WMoO6 [P-6] by r2SCAN+rVV10 → density ρ 5.20 g/cm³, energy relative to the most stable decomposition products 97 meV/atom, atomisation energy per atom 6.05 eV per atom
In4SnTe4 [I-43m] by r2SCAN+rVV10 → density ρ 5.23 g/cm³, energy relative to the most stable decomposition products 45 meV/atom, atomisation energy per atom 3.02 eV per atom
CsRb3MgI6 [R-3c] by r2SCAN+rVV10 → density ρ 4.00 g/cm³, energy relative to the most stable decomposition products 18 meV/atom, atomisation energy per atom 2.84 eV per atom
Pb3Hf5Si8O32 [P-4m2] by r2SCAN+rVV10 → density ρ 7.09 g/cm³, energy relative to the most stable decomposition products 44 meV/atom, atomisation energy per atom 6.50 eV per atom
Ba2Sr2GeTe2 [I-4] by r2SCAN+rVV10 → density ρ 5.04 g/cm³, atomisation energy per atom 3.92 eV per atom
Mn3Pt4Al [P4/mmm] by r²SCAN → density ρ 13.76 g/cm³, energy relative to the most stable decomposition products 22 meV/atom, atomisation energy per atom 5.33 eV per atom, density of states at the Fermi level 0.22 per eV per atom
Pt3CuAg5 [Imm2] by r2SCAN+rVV10 → density ρ 13.99 g/cm³, atomisation energy per atom 4.26 eV per atom, density of states at the Fermi level 0.294 per eV per atom
HfO2 [R-3] by SCAN → density ρ 9.49 g/cm³ [experimental value: HfO2 (phase not stated): density 10.2 g/cm³]